First-principles data

Crystal & Symmetry & Case & Functional & Remark & Result \\
\hline
dittmarite-type KNiPO4·H2O(0 1 0) & - & outermost layer K, subsurface O, from the bulk band edges & r²SCAN+U & - & E_vac − E_CBM 0.48 eV \\
ScMnRh2 & P4/mmm & (100) surface, ending in MnRh over ScRh & r²SCAN & - & electron work function 4.28 eV \\
Sr-hardystonite (strontium zinc silicate) & - & P dopant on a Si site & r²SCAN with HSE06 band edges & - & number of unpaired electrons (q = +1) 0.00; number of unpaired electrons (q = 0) 1; number of unpaired electrons (q = -1) 0.00 \\
alpha-aluminum oxide & - & Si dopant on an Al site adjacent to a Si dopant on an Al site & r²SCAN & - & ε(2+/2-) − Ev 5.66 eV \\
MgCd4Te5 & I-4m2 & Al on Mg's site & HSE & - & ε(1+/0) − Ev 1.84 eV; Ec − ε(1+/0) 0.02 eV \\
orthorhombic Ni5Al3(1 1 0) & Cmmm, No. 65 & outermost layer half a layer of NiAl, subsurface Ni & r²SCAN & - & average surface stress (fxx + fyy)/2 (positive in tension) 2.6 N/m \\
BiSb3Se6 & P21/m & interstitial Sb & r²SCAN+rVV10 with HSE06 band edges & further charges may be stable & ε(3+/1+) − Ev 0.68 eV; Ec − ε(3+/1+) 0.15 eV \\
orthorhombic yttrium oxytungstate & P2_12_12_1, No. 19 & C dopant on an O site, 4a (0.18, 0.64, 0.82) & r²SCAN with HSE06 band edges & further charges may be stable & ε(4+/3+) − Ev 2.79 eV; Ec − ε(4+/3+) 2.20 eV; ε(3+/2+) − Ev 2.90 eV; Ec − ε(3+/2+) 2.09 eV; ε(2+/0) − Ev 2.91 eV; Ec − ε(2+/0) 2.08 eV \\
anatase titania & I4_1/amd, No. 141 & H interstitial defect adjacent to a H interstitial defect & HSE & - & spin magnetic moment in the +2 charge state 0 μ_B \\
rhombohedral ordered Mg0.5Cd0.5Te0.5Se0.5 & R3m, No. 160 & vacancy on the Se sublattice & DD-RSH-CAM & further charges may be stable & ε(2+/0) − Ev 1.06 eV; Ec − ε(2+/0) 1.29 eV; ε(0/1-) − Ev 2.31 eV; Ec − ε(0/1-) 0.04 eV \\
tetragonal BeZnSn2As4(1 1 0) & I-42m, No. 121 & outermost layer half a layer of As, subsurface BeZnAs2 & r²SCAN & - & electron work function 4.92 eV \\
Pb4Zr3TiO12 & P1 & self-trapped electron & r²SCAN & - & polaron stabilization energy 0.60 eV; Ec − Et 1.40 eV; distortion energy E_dist 0.80 eV \\
β-silicon nitride & P6_3/m, No. 176 & B dopant on a Si site adjacent to a H interstitial defect & HSE & shallow levels aren't counted & most positive stable net charge 0 e; most negative stable charge state -2 e \\
hexagonal CaAs & P-62m, No. 189 & neutral vacancy on the As sublattice, 2e (0, 0, 0.29), As-rich environment & r²SCAN+rVV10 & - & unrelaxed defect formation energy 2.29 eV \\
Ag4HgGe2S7 & Cc & interstitial H, in the growth that favours it most & r²SCAN with HSE06 band edges & further charges may be stable & formation energy at the VBM for charge state +1 0.13 eV; formation energy at the VBM for charge state -1 3.17 eV \\
YScO3 & Ibca & O migration by the vacancy mechanism, charge: -2, path: the easiest & HSE06 on a learned potential's paths & - & migration energy 0.87 eV \\
ilmenite-type ZnSiO3 & R-3 & (0001) surface, ending in Zn over 3 O, from the bulk band edges & HSE & - & valence band maximum below the vacuum level 6.89 eV \\
La2MoN4 & P21/c & (001) surface, ending in LaN over N & r²SCAN & - & surface energy 1.07 J/m2 \\
Cu3Au-type Mn3Rh(1 1 0) & - & outermost layer MnRh, subsurface 2 Mn & r²SCAN & - & electron work function 4.08 eV \\
rhombohedral Ni3Ir2(01-15) & R-3m, No. 166 & outermost layer Ni3Ir2, subsurface Ni3Ir2 & r²SCAN & - & electron work function 5.17 eV \\
triclinic C20H31N8O11V3Zn2(0 1 0) & P1, No. 1 & outermost layer C, subsurface O, 3 H (out of 4 H) and N & r²SCAN+rVV10 & - & electron work function 4.73 eV \\
orthorhombic NaTl2TaS4 & Pmn2_1, No. 31 & - & HSE & - & calculated Eg (monolayer) 3.45 eV \\
orthorhombic Sc3Te(0 1 0) & Cmcm, No. 63 & outermost layer Te, subsurface 2 Sc & r²SCAN & - & electron work function 3.74 eV \\
orthorhombic calcium orthostannate & Imma, No. 74 & vacancy on the O sublattice, 8h position, fractional coordinates 0, 0.04, 0.25, optimal growth conditions for forming this defect & r²SCAN with HSE06 band edges & further charges may be stable & formation energy with the Fermi level at midgap 0.84 eV \\
orthorhombic HfMoSi(0 0 1) & Pnma, No. 62 & outermost layer Hf, subsurface Si & r²SCAN & - & electron work function 4.30 eV \\
CaSn4Te5 & I4/mmm & (112) surface, ending in half a plane of CaTe over SnTe & r²SCAN+rVV10 & - & surface energy 0.41 J/m2 \\
monoclinic MnTeS & P2/m, No. 10 & - & r²SCAN+rVV10 & - & E_exf per unit area 25.1 meV/Å²; energy per atom required to isolate a layer from the bulk 91 meV per atom; monolayer DOS at EF 0.32 per eV per atom; work function W of the 2D sheet 4.97 eV; single-layer total magnetization 3.13 μB per formula unit \\
orthorhombic Rb3TlO2 & Pmmn, No. 59 & - & r²SCAN+rVV10 & - & calculated E_gap 1.16 eV \\
tetragonal aluminium tantalate & I4_1md, No. 109 & interstitial O, in the growth limit that most favours this defect & r²SCAN with HSE06 band edges & further charges may be stable & formation energy at the VBM for charge state 0 3.49 eV; formation energy at the VBM for charge state -2 8.00 eV \\
orthorhombic aluminum tetraoxycarbide & Cmc2_1, No. 36 & Mg dopant on an Al site, 4a (0, 0.06, 0) & r²SCAN with HSE06 band edges & further charges may be stable & ε(0/1-) − Ev 2.60 eV; Ec − ε(0/1-) 2.58 eV \\
monoclinic CuPt2S4(1 0 -1) & P2/m, No. 10 & outermost layer S, subsurface Pt2S2, from the bulk band edges & HSE & - & valence band maximum below the vacuum level 6.37 eV \\
orthorhombic PtOF2 & Pca2_1, No. 29 & Ni dopant on a Pt site & r²SCAN+rVV10 with HSE06 band edges & further charges may be stable & spectral width of the emission at T = 300 K (e⁻ capture, initial q = 0) 0.28 eV \\